Calculated properties

r2SCAN+rVV10 gives the tetragonal CdGeAs₂(100)/tetragonal AlInAs₂(001) [zincblende (100)] heterointerface, coincidence cell 4 (remark: not checked against measurements) a valence offset (film less substrate) of 0.22 eV and a conduction offset (film less substrate) of -0.79 eV.
r2SCAN with HSE06 band edges gives a LaCu₂/Ga₂AsP(001) Schottky junction (remark: this method failed its lab check) an electron barrier of 0.74 eV and a hole barrier of 1.07 eV.
r²SCAN predicts that a PdCu₃/AlN(0001̄) Schottky junction has an interface energy of 1.89 J/m².
r2SCAN+rVV10 predicts that a hexagonal Dy(0001)/trigonal Ta₂C(0001) junction has a work of separation of 3.50 J/m², a shortest distance across of 2.99 Å and a contact potential of -1.67 eV.
r2SCAN+rVV10 gives a monoclinic CuAl(112̄)/rhombohedral KSmS₂(101̄4) junction (remark: this method failed a lab check: work of separation) a work of separation of 0.95 J/m².
r2SCAN+rVV10 with dielectric-dependent hybrid r2SCAN band edges predicts that P-4m2 CdZnTe2(100) [zincblende (110)] on I-42d ZnSnSb2(110) (remark: not checked against measurements) has a valence offset (film less substrate) of -0.89 eV and a conduction offset (film less substrate) of 0.60 eV.
r2SCAN+rVV10 with HSE06 band edges gives cubic AlP(110) with a cubic LaPd₃(100) overlayer (remark: this method failed a lab check: a barrier's change between two metals on one substrate) an electron barrier of 0.87 eV and a hole barrier of 1.40 eV.
r2SCAN+rVV10 gives an orthorhombic LaAsTe(101)/cubic La₂Hf₂O₇(110) junction a work of separation of 0.65 J/m², a shortest distance across of 2.20 Å and an interface dipole of 1.28 eV.
a dielectric-dependent hybrid + spin-orbit coupling predicts that β-Al1.5Ga0.5O3/β-Al0.25In0.25Ga1.5O3 on β-Al0.5Ga1.5O3(010) has an electron barrier from the first layer into the second of -1.565 eV, a computed first layer's gap of 6.785 eV and a computed second layer's gap of 5.059 eV.
r²SCAN gives a PtSn₄/CdZnTe₂(110) Schottky junction an interface energy of 0.54 J/m².
r2SCAN+rVV10 predicts that a hexagonal AuSn(101̄0)/orthorhombic Zr₃AlN(001) junction has a work of separation of 2.52 J/m², a shortest distance across of 2.60 Å and a contact potential of 0.47 eV.
r²SCAN gives substitutional As on the Si site at the β-Si₃N₄/Si(111) interface (1.95×10¹⁴ atoms/cm²) (remark: another sort of site lies lower; an idealized interface; this method failed its lab check) a segregation energy (from the interior of Si) of -0.29 eV, a segregation energy (from the interior of β-Si3N4) of -5.93 eV, a partition energy (inside β-Si3N4 less inside Si) of 5.64 eV and a potential step from the dopant (rise of Si3N4's bands against Si's) of 0.04 eV.